Simulation summary

[PET-OMat-S (machine-learned potential)] KNa2P (Pmmn, orthorhombic): volume per atom = 28.8 Å³ per atom
[DFT (PBEsol)] Ga3PAsSb (Imm2, orthorhombic): B_0 = 67 GPa
[CHGNet 0.3.0 (machine-learned potential)] CrB-type scandium monosilicide (Cmcm, orthorhombic), -3% uniaxial strain along [010] (remark: without LO-TO splitting): highest-frequency Γ mode without LO–TO splitting = 233 1/cm
[DFT (r2SCAN)] ordered Cs0.5K0.5HS (Pm, monoclinic), -1% biaxial strain in the (100) plane: static relative permittivity = 8.2
[DFT (LDA)] ScZr3N (Pm-3m, cubic): density of states N(E) averaged over approximately E_F ± 0.2 eV = 0.912 states/eV per atom
[HSE06+BSE] Ga2Ge2O7 (C2/m, monoclinic): refractive index at 589 nm including excitonic effects = 1.946
[r2SCANh] LiGaSSe (I212121, orthorhombic), -1% biaxial strain in the (010) plane: calculated E_g = 3.83 eV
[DFT (r2SCAN)] Sr2CoAuN (P4/mmm, tetragonal): volume per atom = 20.5 Å³ per atom
[hybrid DFT (HSE06)] InGa2Sn (P4/mmm, tetragonal): enthalpy of formation = 0.12 eV/atom
[SCAN] Ba3MgO (Pm-3m, cubic): volume per atom = 34.6 Å³ per atom
[DFT (r2SCAN)] Ta4AuIn3 (P4/mmm, tetragonal): density of states N(E) averaged over approximately E_F ± 0.2 eV = 0.509 states/eV per atom
[DFT (r2SCAN)] ZrNbV4 (F-43m, cubic), +0.5% uniaxial strain along [111]: lowest Γ-point phonon frequency excluding acoustic modes (imaginary reported as negative) = 154.3 1/cm
[DFT (LDA)] hexagonal Na3P (P63/mmc): reciprocal of the direction-averaged inverse hole effective mass = 0.254 mₑ
[MS0] NbAu3 (P4/nmm, tetragonal): calculated E_g = 0.00 eV
[DFT (r2SCAN)] InBNAs (R3m, rhombohedral), +1.5% shear strain between [1-100] and [0001]: mean nearest-neighbour distance = 1.837 angstrom, min. In–1NN distance = 2.170 angstrom, first-shell In bond distance (max.) = 2.174 angstrom
[MS0] LaAu2Sn2 (I4/mmm, tetragonal): density of states N(E) averaged over approximately E_F ± 0.2 eV = 0.322 states/eV per atom